First-principles data

* CO2(0001) surface (P3121), 4.6 Å thin film: r2SCAN (remark: doubtful: it includes the strain energy of another functional's geometry) surface energy -0.8 J/m²
* TiRe (Cmmm), (010) surface, 9.1 Å film: PBE surface energy 2.5 J/m²